Computed values

- the gas-phase reaction Ti(iBu)(OMe)3 → Ti(OMe)3 + iBu: a collision-limit estimate on r2SCAN-D4//PBE0-D3(BJ) (remark: not checked against measurements) log10 of an upper bound on the high-pressure rate constant in s⁻¹ (200 °C) -4.0, log10 of an upper bound on the high-pressure rate constant in s⁻¹ (300 °C) 0.4, log10 of an upper bound on the high-pressure rate constant in s⁻¹ (400 °C) 3.5
- Si2H6 on clean Cu(100), coverage 0.99 per nm², reacted: split into 2 × SiH3 (on Cu), 1 Si-Si bond opened: vdW-DF2 (remark: the same calculation in r2SCAN+rVV10 missed its lab check; other products may be lower) reactive adsorption energy from the gas (negative if exothermic) 0.01 eV
- alpha-Ge, In–F defect pair (In_{Ge}–F_{i}), at the measured lattice, charge 0, C1 but nearly Cs symmetry, local vibrational mode: the 2nd highest of 2: r2SCAN (remark: the cell may be too small) share of the mode's kinetic energy (on a Ge 1.85 Å from the defect's F) 0.32, share of the mode's kinetic energy (on a nearby Ge) 0.22, share of the mode's kinetic energy (on the defect's F) 0.18, share of the mode's kinetic energy (on an In 2.16 Å from the defect's F) 0.06
- bare (111) surface of cubic bixbyite Y2O3, F atom (in C5HF6O2; bonded to C, and to Y of the surface) of reacted hexafluoroacetylacetone (enol) (split into C5HF6O2 (on Y) and H (on O)), at a coverage of 0.52/nm²: r2SCAN ΔSCF on r2SCAN+rVV10 geometries (remark: not checked against measurements; other products may be lower) core-level F 1s binding-energy shift (relative to F bonded to C in gaseous Hhfac, a mean over 3 such atoms) -0.81 eV, initial-state part of the F 1s shift (relative to F bonded to C in gaseous Hhfac, a mean over 3 such atoms) 0.56 eV, final-state (screening) part of the F 1s shift (relative to F bonded to C in gaseous Hhfac, a mean over 3 such atoms) -1.37 eV
- α-Al2O3 (space group R-3c), interstitial Ir, charge 0, spin 1/2, about C1 symmetry, nucleus: Al with 5 O at 1.80 to 2.02 Å, 2.4 Å from the atom with the most spin: DD-PBE0 on HSE06 geometries (remark: this charge is never the stable one; the sign means little, as η is near 1) quadrupole coupling eQVzz/h of ²⁷Al 7.00 MHz
- gaseous GaCl2(StBu), name: (tert-butanethiolato)dichlorogallium: G0W0@ωB97X-D3(BJ)//ωB97X-D3(BJ) (remark: not checked against measurements) binding energy of occupied level 14 (counted from the highest, with levels of like energy grouped) 16.2 eV, binding energy of occupied level 15 (counted from the highest, with levels of like energy grouped) 18.4 eV, binding energy of occupied level 16 (counted from the highest, with levels of like energy grouped) 22.0 eV, binding energy of occupied level 17 (counted from the highest, with levels of like energy grouped) 22.8 eV, binding energy of occupied level 18 (counted from the highest, with levels of like energy grouped) 24.5 eV, binding energy of occupied level 19 (counted from the highest, with levels of like energy grouped) 25.1 eV
- Ti(CH3)Cl2 on the N/Ti-terminated (100) surface of TiN: rev-vdW-DF2 (remark: this method missed its lab check) formation energy (against Ti(s), CH4(g), HCl(g) and H2(g)) -3.81 eV
- intermediate in the aqueous cleavage of the Si-O bond of Si(OH)2-O in the ring Si(OH)2O(SiH2O) (a cluster model of strained SiO2) by HO2⁻ (keeping its O-O bond), 3 further explicit waters, etchant at 1 mol/L, associative path; at this point: adduct: ωB97M-V/SMD//B3LYP-D4 Si-O Wiberg bond order (bond to the leaving group) 0.60, intrinsic atomic orbital charge on the central Si 1.85 e, intrinsic atomic orbital charge on the leaving O -1.02 e
- Nb5/Pt(111), minimum-energy surface-parallel geometry: r2SCAN+rVV10 (remark: the program warned about an electronic state) shortest Nb-Nb distance within the cluster 2.65 Å, shortest distance to a surface Pt atom 2.50 Å, net Bader charge on the cluster 3.84 e, net Hirshfeld spin moment on the cluster 4.2 μB, adhesion energy against the free cluster frozen in this shape (positive if bound) 20.61 eV
- low-cristobalite SiO2(101) with 4.9 single silanol groups per square nanometre, reaction O-Ta(NMe2)4* + OH → O-Ta(NMe2)3(OH)* + NMe2 (ligand's substitution by a radical; following O-H* + Ta(NMe2)5 → O-Ta(NMe2)4* + HNMe2; the grafted Ta is bonded to one O of the surface), 1.63 nm² simulation cell: HSE06-D3(BJ)//r2SCAN+rVV10 (remark: not checked against measurements; a lower path may exist; the saddle may be that of another motion) transition-state energy (relative to the separated reactants) -1.74 eV, reverse barrier (from an intermediate) 0.35 eV
- the reaction Si2H6* → 2 SiH3* on Si-terminated tetragonal WSi2(112) precovered with 4.8 CH3 per nm², 1.24 nm² cell: harmonic transition-state theory on optB88-vdW//rev-vdW-DF2 (remark: the same calculation in rev-vdW-DF2 missed its lab check on clean surfaces' barriers; the barrier may be too high, as the path starts above the reactants' lowest state; the layer rearranges into a higher form than its reference, and a lower one may exist) log10 of the forward rate constant in s⁻¹ (200 °C) -7.4, log10 of the forward rate constant in s⁻¹ (300 °C) -4.1, log10 of the forward rate constant in s⁻¹ (400 °C) -1.8, log10 of the backward rate constant in s⁻¹ (300 °C, per site at unit coverages) 0.0, log10 of the reaction probability per collision from the gas (300 °C, if the layer doesn't block it) -16.6
- HfZrO4 (space group Pc), Y on Zr's site next to interstitial H, net spin 1 μB at charge -1 and 0 μB at charge -2, in a metastable form at charge -1: HISS (remark: one charge is never the lowest (negative U); such values missed their lab check) vertical emission energy if radiative (electron capture at charge -1) 0.83 eV, vertical photoionization energy (electron release from charge -2) 5.52 eV